With PBEsol+SOC, we obtain for Hg2Li2RbCsSe4 (Cmm2, No. 35) a computed VBM–CBM gap of 1.7 eV.

With DFT-PBEsol, we obtain for RuCaO4 (I41/a, No. 88) (+1% (001) biaxial strain) a magnetic moment per atom of 0.0 Bohr magnetons per atom.

Calculations on Ga2Mg2Se3Te2 (P-3m1, No. 164) with PET-OMAD-S+D3(BJ) (machine-learned potential) (remark: without LO-TO splitting) yield a highest Γ-point phonon frequency of 327 cm^-1.

With mBEEF, we obtain for Lu3N2 (P-3m1, No. 164) a volume per atom of 16 Å³/atom.

With PET-OMat-S (machine-learned potential), we obtain for Ca4NBiTe (Cmcm, No. 63) a GH of 28.42 GPa, a VRH-averaged elastic modulus E of 69.75 GPa, a ν (Hill average) of 0.227, a longitudinal wave speed cL in a polycrystal of 4.235 km/s, a polycrystalline shear wave velocity of 2.516 km/s and a θD from elastic constants of 276.5 K.

Calculations on InB2N3 (P3m1, No. 156) with DFT-HSE06 yield a heat of formation of 0.0 eV/atom.

With DFT (LDA), we obtain for AlCuNiMo (F-43m, No. 216) (in the TiNiCuAl lattice) a density of states within about 0.2 eV of the Fermi energy of 1.300 states/eV per atom, a ⟨vF⟩ of 2.146 10⁵ m/s and a maximum site-projected spin moment of 0.000 μ_B.

Calculations on In4NP3 (P3m1, No. 156) with DFT-r2SCAN (remark: without LO-TO splitting) yield a highest Γ-point phonon frequency of 512 cm^-1.